Simulation summary

Rb2(NH2)Cl (R-3m, No. 166) was studied in r2SCAN+rVV10, where its calculated band gap equals 2.77 eV.
Within r2SCAN, SrRu2O4 (P4/mmm, No. 123) is found to have a calculated band gap of 0.00 eV.
Within HSE06, TlBaF5 (Pmn2_1, No. 31) is found to have a calculated band gap of 4.38 eV.
Within r2SCANh, CuCd2AuS4 (Cmmm, No. 65) is found to have a calculated band gap of 0.35 eV.
strontium diiodide (Pbca, No. 61) was studied in HSE06, where its calculated band gap equals 4.87 eV.
CaSc2O4 (Fd-3m) was studied in HSE06, where its calculated band gap equals 5.57 eV.
Within an optimally tuned hybrid with spin-orbit coupling, RbPO3 (Cmcm) is found to have a calculated band gap of 8.82 eV.
LiGaTe2 (Pna21) was studied in r2SCANh, where its calculated band gap equals 2.50 eV. Experiment gives LiGaTe2 (chalcopyrite, I-42d) a band gap of 2.41 eV (single crystal, 298 K).